Calculated properties

the reaction H2O* → OH* + H* on Ru(0001) precovered with 11.8 F per nm², 1.02 nm² cell; optB88-vdW//rev-vdW-DF2 (remark: not checked against measurements); reaction energy relative to isolated adsorbed species, without coadsorbate interactions: 1.66 eV
ordered Hf0.5Zr0.5O2 [Cmmm], point defect Y_Zr; HSE06; distance of the Y atom from the lattice site, charge +1: 0.06 Å
Mo [Im-3m], Mn-C pair (Mn on Mo's site and interstitial C), 108-site supercell, 2.13 Å apart, sharing 4 host neighbours, C beside 5 Mo; r2SCAN (remark: not checked against measurements; the functionals find different magnetic states; this functional magnetizes the host in some of these cells, perhaps spuriously; the interaction reaches far, so further shells and periodic images may matter); Eb (positive if bound): 0.086 eV
CH3CNC(CH)CH2 adsorbed on Al/Cu-terminated θ-CuAl2(101); rev-vdW-DF2; minimum adsorbate–surface C–Al distance: 1.96 Å; minimum adsorbate–surface N–Al distance: 1.96 Å; minimum adsorbate–surface N–Cu distance: 2.19 Å; minimum adsorbate–surface C–Cu distance: 2.20 Å; maximum C-C bond length within the adsorbate: 1.50 Å; maximum C-N bond length within the adsorbate: 1.47 Å
interstitial H near the interface of Al2O3 on Si(001), 0.5 Å into the amorphous Al2O3 from interface 1, the upper (001) face of Si against Al2O3, bonded to 1 O at charge +1, bonded to 1 Al at charge -1; TASK (remark: one site in one model; shallow levels aren't counted; its rebonding leaves an atom further out short of a bond; its depth differs with its charge); stable charge state q for EF = EV (Si): 1 e; stable charge state with the Fermi level at the conduction band minimum of Si: -1 e
alpha-quartz silica [P3_221], Zr_Si-B_Si associate, charge 0, spin 1/2, about C1 symmetry, nucleus: Si with 4 O at 1.61 to 1.63 Å, 3.9 Å from the atom with the most spin; r²SCAN on HSE06 geometries (remark: the isotropic part lacks core polarization); isotropic hyperfine interaction with the ²⁹Si nucleus: 1.62 MHz; A_dip(²⁹Si) (A∥ = A_iso + 2A_dip): -0.15 MHz
orthorhombic disilicon dinitride oxide (Si2N2O) [Cmc2_1], point defect Ag_i, in the lowest-energy configuration along its migration path; PBEsol (remark: not checked against measurements); lowest diagonal component of the elastic dipole tensor in its principal axes, for charge state +1 and a Fermi level at the valence band edge (positive if it swells the crystal): -1.9 eV; middle eigenvalue of the elastic dipole tensor, charge state +1, EF at the valence band maximum (positive for lattice expansion): -0.6 eV; most positive principal value of the elastic dipole tensor for charge state +1, Fermi level pinned at the VBM (positive for an expansive defect): 0.1 eV
near-interface O vacancy in HfO2/Ge(001), 2.3 Å from the lower Ge(001) interface (interface 2) into the amorphous HfO2, bonded to 3 Hf atoms; HSE06 (remark: one site in one model); net spin magnetic moment in charge state +2: 0.00 μ_B; minimum Hf–Hf distance across the vacancy (q = +2): 3.83 Å
cubic ScAl [Pm-3m], point defect Nb_Al, Δμi ≤ 0 and vacancy E_f ≥ 0 as the only bounds on the rich limits, no limits from other compounds; r2SCAN (remark: not checked against measurements); dissolution energy of Nb from bulk Nb (Sc-rich): -0.72 eV; dissolution energy of Nb from bulk Nb (Al-rich): 0.26 eV
Si-Si oxidation by H2SO5(aq) at SiH(OH)-Si (edge of H-passivated Si10 cage, Si(100) cluster model), 3 extra waters included explicitly, relative to the preassociated etchant at 1 M, multistep oxidation path; PBE0-D3(BJ)/SMD//B3LYP-D4 (remark: this method missed its lab check; the change with temperature is unreliable); log10(k_Eyring/s⁻¹) per bond at 80 °C with 1 mol/L pre-associated etchant: -2.3; log10(k_Eyring/s⁻¹) per bond at 130 °C with 1 mol/L pre-associated etchant: -1.8
gallium arsenide (GaAs), Te_As-Ga_As associate, lowest-energy configuration for each charge state; DD-r²SCAN (remark: the spin is unsure); (1+/0) level relative to the valence band maximum: 0.17 eV; pressure coefficient of ε(+1/0) − EV: -20 meV/GPa; pressure coefficient of the (+1/0) transition level relative to the conduction band, as depth below the CBM: 134 meV/GPa
the reaction CH3OH* → CH2OH* + H* on Ir(211) precovered with 12.8 F per nm², 1.09 nm² cell; rev-vdW-DF2 (remark: this method missed its lab check on clean surfaces' barriers); activation energy (Ea) relative to the adsorbed reactant state: 0.63 eV; reverse activation energy relative to the separately adsorbed products: 0.43 eV; transition-state energy relative to that on the clean surface, both referenced to the gas phase: -0.58 eV